MnRh₅S (space group P4/mmm) by r²SCAN => avg. Im ε_inter for λ from 800 to 2500 nm 61
Na₂SnTeO₆ (space group P2₁/c) by r²SCAN => me* along b 0.46 m_0, electron effective mass at 3° from the normal to the ab plane 0.49 m_0, effective mass mn* for electrons 3° away from the a axis 0.55 m_0
Ba₄CaHf₃O₁₂ (space group Im3̄m) by HSE06 => calculated single-spin-channel band gap 5.96 eV
RbSbP₂S₆ (space group P2₁) by r2SCAN+rVV10 => ⟨V_Bader⟩(Rb) 27.2 Å3, ⟨V_Bader⟩(Sb) 22.1 Å3, ⟨V_Bader⟩(P) 11.0 Å3, ⟨V_Bader⟩(S) 30.4 Å3
Tl₂LaPmS₄ (space group P2/m) by r2SCAN+rVV10 => Tl 6s PDOS per atom integrated over occupied states 1.9, occupied Tl 6s band centre relative to the VBM -4.34 eV, Tl 6p PDOS per atom integrated over occupied states 0.9, La 5d PDOS per atom integrated over occupied states 1.7, La 4f PDOS per atom integrated over occupied states 0.2, occupied La 4f band centre relative to the VBM -1.72 eV
LuIn(BO₃)₂ (space group R3̄) by r²SCAN => dNN(B–O) 1.38 angstrom, dNN(In–O) 2.17 angstrom, dNN(Lu–O) 2.23 angstrom
MnSb₄Se₇ (space group Cm) by r2SCAN+rVV10 => E_form -0.38 eV/atom
Mg₅Rh₆Sn (space group Cmmm) by r²SCAN => partial DOS of Rh 4d states at EF per eV and Rh atom 0.45, partial DOS of Sn 5s states at EF per eV and Sn atom 0.044, partial DOS of Sn 5p states at EF per eV and Sn atom 0.28